Q: What does PET-OMat-S (machine-learned potential) give for InNi2Sc2 (100) in P4/mbm, No. 127 (film 10.6 angstroms in thickness)?
A: The specific surface energy is 1.38 J/m2.

Task: estimate the GGA-PBEsol result for As on the C site (site 1 of 2) in Si2CGe in P3m1, No. 156 (1/8 substitution).
Answer: density of states within about 0.4 eV of the Fermi energy 0.156 states/eV per atom

Task: estimate the r2SCAN meta-GGA result for neutral interstitial C in Ga4Mn in Im-3m, No. 229 (supercell of 30 atoms).
Answer: density of states within about 0.4 eV of the Fermi energy 0.229 states/eV per atom, spin polarization ratio near the Fermi energy 4.62 %, total magnetic moment per cell 0.115 μ_B and largest single-site spin moment (m_max) 1.816 μ_B

Q: What does GGA-PBEsol give for TiVCN (11-20) in R3m, No. 160 (film 8.8 angstroms in thickness)?
A: The density of states within about 0.2 eV of the Fermi energy is 0.415 states/eV per atom.

Q: What does DFT-LDA give for GaIn2As3 (100) in I-4m2, No. 119 (film 8.4 angstroms in thickness)?
A: The IP is 4.93 eV.

Q: What does MACE-MPA-0 (machine-learned potential) give for ScInO3 (001) in C2/m, No. 12 (film 19.7 angstroms in thickness)?
A: The specific surface energy is 0.76 J/m2.

Q: What does GGA-PBE give for NiCo2Si6 (100) in Immm, No. 71 (film 7.6 angstroms in thickness)?
A: The calculated electronic band gap is 0.00 eV.

Task: estimate the AM05 result for a neutral Se monovacancy in a sheet of ordered GaSe0.5S0.5 (48-atom supercell, elemental reference states) (remark: doubtful: it includes the strain energy of another functional's geometry).
Answer: formation energy 2.30 eV